{"formula": "VB3", "sg": "C2/m", "case": "(001) surface, 16.5 Å film", "xc": "r2SCAN", "calculated band gap [eV]": 0.00}
{"formula": "CsMgH3", "sg": "R-3m", "xc": "M11", "calculated widest gap near the Fermi level [eV]": 9.075, "calculated gap between filled and empty levels [eV]": 9.075}
{"formula": "CsLi3Ta2Nb2S12", "sg": "C2/m", "xc": "PBE0", "remark": "doubtful: it includes the strain energy of another functional's geometry", "energy of mixing from CsLi3Ta4S12 and CsLi3Nb4S12 in the Im-3 structure [meV/atom]": -0.270}
{"formula": "Ti6CO2", "sg": "Pnnm", "case": "neutral C self-interstitial, 36-atom cell, from the pure elements", "xc": "HSE06", "remark": "doubtful: it includes the strain energy of another functional's geometry", "formation energy [eV]": -1.69}
{"formula": "Ba3LiZn2Cd3Ga6", "sg": "C2", "xc": "PBEsol", "volume [Å³/atom]": 23.0}
{"formula": "MgAg2GeS4", "sg": "Pmn2_1", "xc": "HISS+SOC", "calculated widest gap near the Fermi level [eV]": 2.727, "calculated gap between filled and empty levels [eV]": 2.727}
{"formula": "Zr4FeCo", "sg": "I422", "xc": "SOGGA", "density of states within about 0.4 eV of the Fermi level [states/eV per atom]": 1.080}
{"formula": "V2IrC", "sg": "P63/mmc", "case": "(11-20) surface, 7.1 Å film", "xc": "r2SCAN", "work function [eV]": 4.23}